Simulation summary

## amorphous In-Ga oxide (In:Ga = 1:1), Ga atom (bonded to 4 O; 3.11 Å from the defect) at an O vacancy holding one H (charge +1; as H on metal; the missing O was bonded to 2 In and 1 Ga; nearest metals Ga at 1.7 Å, In at 2.1 Å, In at 2.8 Å, Ga at 3.1 Å and Ga at 3.2 Å)
r2SCAN results
remark: such values missed their lab check; a learned potential made the glass
quadrupole coupling C_Q of ⁷¹Ga: 12.2 MHz
field-gradient asymmetry η: 0.78